DFT results

At the DFT-HSE06 level, CuIn2PSe2 (I-4m2) shows a computed E_gap of 0.78 eV.

At the DFT-HSE06 level, CaNdAlO4 (I4mm) (remark: 4f levels left out) shows a computed E_gap of 4.69 eV.

According to DFT-HSE06, ZrGe2O6 (P-31m) has a computed E_gap of 5.37 eV.

At the G0W0 with spin-orbit coupling level, CdInAsS (R3m) shows a computed E_gap of 0.84 eV.

According to DFT-HSE06, CuGaSeS (I2_12_12_1) has a computed E_gap of 1.74 eV. In experiments on CuGaSeS (I-42d), the optical gap is 1.92 eV (temperature not clearly stated, probably 77 K, absorption).

At the DFT-HSE06 level, Hg(CN)2 (I-42d) shows a computed E_gap of 5.98 eV.

At the DD-RSH-CAM with spin-orbit coupling level, ScAsO4 (I41/a) shows a computed E_gap of 7.14 eV.

At the DFT-r2SCAN level, Mg3Ir2P2 (C2/m) shows a computed E_gap of 0.00 eV.

At the DD-RSH-CAM level, Ti8O13 (R-3) shows a computed E_gap of 0.52 eV.

According to DFT-r2SCAN, Na2Ca2TeO6 (C2/m) has a computed E_gap of 3.29 eV.

At the DFT-HSE06 level, CaGa2P2 (P6_3/mmc) shows a computed E_gap of 0.73 eV.

At the r²SCAN+U level, BaMo2(PO4)3 (R-3c) shows a computed E_gap of 0.00 eV.

At the DFT-r2SCAN level, GdTe3 (Cmcm) shows a computed E_gap of 0.00 eV.

According to r²SCAN+rVV10, μ-Ta7Fe6 has a computed E_gap of 0.00 eV.

At the DFT-HSE06 level, GeSe (Cmcm) shows a computed E_gap of 0.79 eV. Experimentally, GeSe (orthorhombic) has a band gap of 1.2 eV (approximate value).

At the r²SCAN+rVV10 level, CsRbSnS3 (C2/m) shows a computed E_gap of 2.80 eV.

At the DFT-HSE06 level, Ba3MoO6 (P2_1/c) shows a computed E_gap of 3.58 eV.

According to DFT-r2SCAN, Ti4N3 (Pm-3m) has a computed E_gap of 0.00 eV.

According to DD-r²SCANH, orthorhombic CaTiO3 (Pnma) has a computed E_gap of 4.34 eV. Experimentally, it has a band gap of 3.5 eV (approximate value).

At the r²SCAN+rVV10 level, In3SbTe2 (Immm) shows a computed E_gap of 0.00 eV.

According to DD-r²SCANH with spin-orbit coupling, Tl2Te3O7 (P-1) has a computed E_gap of 4.30 eV.

At the G0W0 with spin-orbit coupling level, Ca4BiI5 (C2/m) shows a computed E_gap of 2.67 eV.

According to DFT-r2SCAN, La4CO3 (Cmmm) has a computed E_gap of 0.00 eV.

At the DFT-HSE06 level, LaGaTe2 (P2_1/m) shows a computed E_gap of 1.52 eV.

According to DFT-HSE06, Hg5Ga2S8 (I-4m2) has a computed E_gap of 1.50 eV.

At the DD-r²SCANH with spin-orbit coupling level, La2ZrO5 (Pnma) shows a computed E_gap of 4.74 eV.

According to DFT-HSE06, Mg3SeS2 (P-3m1) has a computed E_gap of 2.93 eV.

At the DFT-HSE06 level, CdAlBiTe (Pmn2_1) shows a computed E_gap of 0.76 eV.

According to DD-r²SCANH with spin-orbit coupling, Mg2HgCdS4 (I-42m) has a computed E_gap of 3.23 eV.

At the DFT-HSE06 level, BaMg2UN4 (Fmm2) shows a computed E_gap of 2.37 eV.

According to r²SCANh, CuMg3O4 (Pm-3m) has a computed E_gap of 0.00 eV.

At the r²SCAN+rVV10 level, Rb3Cd4 (Cmcm) shows a computed E_gap of 0.00 eV.